Calculated properties

Within r²SCAN shifted to the HSE06 gap, IrAsTe (space group P21/c) is found to have a calculated absorption onset relative to the band gap of 1.07 eV, an E_onset (direct absorption, α = 10/μm) of 2.03 eV, a direct contribution to the absorption coefficient at 589 nm of 15 per μm and an ideal solar cell efficiency for a 0.5 μm thick absorber with direct absorption only of 9.5 %. Within r²SCAN+rVV10, NaCl·2H2O (space group P21/c) is found to have a Vzz(Na) of -0.61 ×10²¹ V/m², a Na quadrupolar asymmetry parameter ηQ of 0.55, an absolute value of the nuclear quadrupole coupling constant of sodium of 1.52 MHz, a highest pure quadrupole resonance frequency of sodium of 0.800 MHz, a Vzz(Cl) of 1.61 ×10²¹ V/m² and a Cl quadrupolar asymmetry parameter ηQ of 0.45. Within r²SCAN+U, Na2RaFeV2O8 (space group #12) is found to have a me* along b of 1.6 m₀, an electron effective mass m* along a direction tilted 13° from the reciprocal axis a* of 7.1 m₀ and an electron mass 13° off the c-axis of 11 m₀. ScCu2Ga (space group #194) was studied in DFT-r2SCAN, where its enthalpy of formation equals -0.40 eV/atom. Within DFT-r2SCAN, EuCdP2O7 (space group #2) is found to have a magnetization M of 0.63 μ_B/atom. Within r²SCAN+rVV10, Sm6NiBr10 (space group #2) is found to have a closest Sm–Ni contact distance of 2.66 angstrom and a closest Sm–Br contact distance of 2.85 angstrom. Within DFT-r2SCAN, the 119Sn Mössbauer spectrum of double perovskite La2MgSnO6 is found to have a tin isomer shift referenced to SnO2 or CaSnO3 of 0.13 mm/s, a ΔEQ(Sn) of 0.14 mm/s, a Vzz(Sn) of -1.46 ×10²¹ V/m² and a Sn quadrupolar asymmetry parameter ηQ of 0.87. CoIr2Al3 (space group P4/mmm) was studied in DFT-r2SCAN, where its modulus of rigidity equals 138 GPa, its tensile modulus equals 344 GPa, its transverse contraction ratio equals 0.25, its crystal density equals 11.4 g/cm³, its bulk modulus B equals 228 GPa and its universal anisotropy index A^U equals 0.03. VB4O7 (space group #63) was studied in r²SCAN+U, where its θCW equals -27 K. NH4AuBr3 (space group #26) was studied in r²SCAN+rVV10 (remark: metallic, and in good metals electrons carry most of the heat), where its ratio of bulk modulus to shear modulus equals 2.60, its speed of sound (longitudinal) equals 2.62 km s⁻¹, its sound velocity vT (shear mode) equals 1.32 km s⁻¹, its Debye velocity equals 1.48 km s⁻¹, its Debye temperature equals 169 K and its glass limit of κ_lat equals 0.43 W/(m·K). BiP2O6 (space group #63) was studied in DFT-r2SCAN, where its calculated bandgap energy equals 0.00 eV. Co2FeSi (space group P4/mmm) was studied in DFT-r2SCAN, where its average net Bader charge per Co atom equals -0.29 e, its average net Bader charge per Fe atom equals 0.43 e and its average net Bader charge per Si atom equals 0.15 e. LaNiRhSnAs (space group #129) was studied in DFT-r2SCAN, where its closest Ni–As contact distance equals 2.40 angstrom, its closest Ni–Sn contact distance equals 2.60 angstrom, its closest Rh–Sn contact distance equals 2.63 angstrom and its closest La–As contact distance equals 3.19 angstrom. Y2ZrInO (space group #123) was studied in DFT-r2SCAN, where its magnetization M equals 0.00 μ_B/atom. Within r²SCAN+rVV10, Nd2MoTe3O12 (space group #62) is found to have a CBM effective mass of 1.90 m₀. Sc2Mn3Ni (space group #194) was studied in DFT-r2SCAN, where its μ_Sc equals -0.24 μB and its μ_Ni equals 0.25 μB.